First-principles data

* α-cristobalite SiO2(101) with 4.9 single silanols per nm², band of the O-H stretch of OH bonded to Ga (one mode per cell) at the reacting site after the step Ga-O-H* + HfCl4 → Ga-O-HfCl3* + HCl (earlier: GaMe3 binds at O-H and loses Me as CH4, then H2O replaces the grafted group's Me with OH, releasing CH4 (twice)), 1.6 nm² cell: rev-vdW-DF2 (remark: not checked against measurements; the product may have lower forms) out-of-plane IR intensity per cell 23 km/mol